First-principles data

Calculations on an O atom (bonded to 1 Ga and 2 Zn; 3.30 Å from the defect) at an O vacancy (charge 0; the missing O was bonded to 4 Zn; nearest metals Zn at 1.3 Å, Zn at 1.7 Å, Zn at 1.8 Å, Zn at 2.9 Å and Zn at 3.5 Å) in amorphous gallium zinc oxide with an atomic Ga:Zn ratio of 1:5 with r2SCAN (remark: such values missed their lab check; a learned potential made the glass) yield a quadrupole coupling C_Q of ¹⁷O of 5.06 MHz and a field-gradient asymmetry η of 0.46. With PW6B95-D3(BJ)//ωB97X-D3(BJ), we obtain for the prereaction complex for gas-phase formation of Sc(PH2)Br2 and HBr from ScBr3 and PH3 by protonolysis (singlet) (remark: not checked against measurements) an enthalpy at 298 K relative to the separated reactants of -91.0 kJ/mol. With r2SCAN, we obtain for an As DB (backed by 2 Ga + 1 In) near the Al2O3/In0.5Ga0.5As(110) interface (1.0 Å into the In0.5Ga0.5As from interface 1, the upper (110) face of In0.5Ga0.5As against Al2O3, total charge +1, reaction: As-H → bare As + H in a nearby bond) (remark: one path at one site in one model; the bonds that change differ from those named; more than one step, with one saddle converged; not checked against measurements) an energy of the transition state relative to the neutral passivated site alone and a hole at the valence edge of In0.5Ga0.5As of 1.28 eV. Calculations on a Ga_Hf-V_O pair in ordered Hf0.5Zr0.5O2 in Pc (polar orthorhombic phase, Hf and Zr in alternate (001) planes, charge -2, spin 1/2, on the O site with 2 Hf and 1 Zr at a mean 2.11 Å, about C1 symmetry, nucleus: Zr with 7 O at 2.05 to 2.30 Å, with the most spin) with HSE06 (remark: hardly checked against measurements for such a metal; much of the isotropic part may be the PAW potential's error; the isotropic part is numerically unsure by about 3 MHz; the orbital term is left out, and may be large; the isotropic part lacks core polarization) yield an isotropic ⁹¹Zr hyperfine coupling a of 32.3 MHz. With r2SCAN-D4//ωB97X-D3(BJ), we obtain for the gas-phase dissociative ionization e⁻ + SnCl3(SMe) → SnCl3 + SMe⁺ (rearranged) + 2 e⁻ (remark: not checked against measurements) a thermochemical threshold energy at 0 K of 10.56 eV. Calculations on the reaction H2 → H* + H* (dissociative adsorption) on bare InP(110) (1.47 nm² cell) with r2SCAN+rVV10 yield a H-P distance at the transition state (a bond that the reaction forms) of 1.71 Å, a H-In distance at the transition state (a bond that the reaction forms) of 1.88 Å, a H-H distance at the transition state (a bond that the reaction breaks) of 1.14 Å and a lower bound on the transition state's imaginary frequency of 1253 cm-1. Calculations on Si on Hf's site next to Ta on Hf's site in monoclinic HfO2 in P21/c (charge +1, atom: Ta with 7 O at 1.96 to 2.24 Å, part of the defect) with r2SCAN yield a Bader charge of Ta (ground state) of 2.95 e. With r2SCAN, we obtain for Ge on La's site next to a vacancy of La in hexagonal La2O3 in P-3m1 (charge -2) a Bader charge of O (one atom 1.3 Å from the defect's centre) of -1.34 e, a Bader charge of O (one atom 1.9 Å from the defect's centre) of -1.34 e, a Bader charge of O (mean over 2 atoms 2.9 Å from the defect's centre) of -1.36 e, a Bader charge of O (mean over 2 atoms 3.1 Å from the defect's centre) of -1.33 e, a Bader charge of La (one atom 3.2 Å from the defect's centre) of 2.09 e and a Bader charge of La (one atom 3.3 Å from the defect's centre) of 2.09 e. Calculations on gaseous GeMe(OH) (name: hydroxo(methyl)germanium) with binary-encounter-Bethe (BEB) theory on G0W0 levels//ωB97X-D3(BJ) (remark: not checked against measurements) yield an electron-impact ionization rate coefficient (Maxwellian electrons, kT = 2 eV) of 3.6e-16 m³/s, an electron-impact ionization rate coefficient (Maxwellian electrons, kT = 3 eV) of 2.4e-15 m³/s, an electron-impact ionization rate coefficient (Maxwellian electrons, kT = 5 eV) of 1.4e-14 m³/s and an electron-impact ionization rate coefficient (Maxwellian electrons, kT = 10 eV) of 6.8e-14 m³/s. With r2SCAN-D4/SMD//B3LYP-D4, we obtain for the aqueous cleavage of the Si-O bond of Si(OH)2F-OSi(OH)3 (a cluster model of SiO2) by H3PO4 (no further explicit waters, etchant at 1 mol/L, an alternative to the lowest path found, associative path) (remark: this method missed its lab check) a Gibbs energy barrier at 25 °C (largest rise from the reactants or any minimum reached first) of 62.9 kJ/mol. With DD-PBE0 on r2SCAN geometries, we obtain for an added W atom in a-Ta3N5 (charge +6, Fermi level at mid-gap, mean over cells' lowest sites) (remark: not checked against measurements; a learned potential made the glass; the glass settled further in some cells) a solution energy (against a free W atom) of -12.50 eV. With r2SCAN+rVV10, we obtain for the reaction MoOCl4 → MoOCl3* + Cl* (dissociative adsorption) on adsorbate-free Al(111) (1.10 nm² cell) a zero-point correction to the adsorption energy before reaction of 0.00 eV. Calculations on magnesium and molybdenum co-doped GaN, rocksalt phase, at 6.25% and 2.08% of the cation sites, respectively (stress-free, one quasi-random Ga44Mg3MoN48 cell) with r2SCAN+rVV10 yield an effective coordination number of Ga of 5.9, a mean bond length of Ga of 2.105 Å, an effective coordination number of Mg of 6.0, a mean bond length of Mg of 2.175 Å, an effective coordination number of Mo of 4.8 and a mean bond length of Mo of 1.976 Å. With PBEsol, we obtain for the band of the Si-N stretch of NH2 bonded to Si (3 modes per cell) at the reacting site before the step N-H* + Mo(NtBu)2(NMe2)2 → N-Mo(NtBu)2(NMe2)* + HNMe2 on β-Si3N4(0001) surface terminated with 6.0 NH2 and 6.0 NH per nm² (1.5 nm² cell) (remark: such values missed their lab check in r2SCAN+rVV10) a harmonic wavenumber (intensity-weighted mean) of 827 cm-1. With PBEsol on HSE06 geometries, we obtain for a Mg_Al-H_i pair in AlN (charge +1, spin 1/2, about Cs symmetry, nucleus: Al with 4 N at 1.87 to 1.91 Å, 1.91 Å from the atom with the most spin, mean of 2 alike) a quadrupole coupling eQVzz/h of ²⁷Al of 4.32 MHz and a net spin on the atom (in its Voronoi cell) of -0.001 electrons. With PBEsol on HSE06 geometries, we obtain for Zn on Ga's site next to interstitial H in beta-Ga2O3 in C2/m (charge +1, spin 1/2, on the Ga site with 4 O at a mean 1.84 Å, about C1 symmetry) a net spin on all the Ga atoms of -0.01 electrons, a net spin on all the H atoms of 0.00 electrons, a net spin on all the O atoms of 1.00 electrons and a net spin on all the Zn atoms of 0.01 electrons.